First-principles data

With r2SCAN+rVV10, we obtain for rhombohedral Nd₄Rb₃Te₈Tl (space group R3̄m) (temperature: 300) a lattice thermal conductivity along the c axis at 300 K (BTE, r2SCAN) of 0.90 W m-1 K-1.
With HSE06, on the structure from r2SCAN+rVV10, we obtain for orthorhombic Bi₃O₇Ta (space group C222₁) an ε∞ (HSE06) of 5.65.
Calculations on orthorhombic N₃Sc₂Zr (space group Immm) with r2SCAN+rVV10 yield a crystal density of 5.37 g/cc, an energy relative to competing phases of -1 meV atom⁻¹, a cohesive energy of the solid of 7.02 eV per atom and a DOS at EF of 0.19 per eV per atom.
Calculations on orthorhombic BiCs₂O₆V (space group Pnma) with HSE06 yield a calculated min. direct gap of 2.73 eV.